ScIn₂AlN₄ (C2/m) was studied in PET-OMat-S (machine-learned potential) (remark: without LO-TO splitting), where its top optical phonon equals 595 cm-1.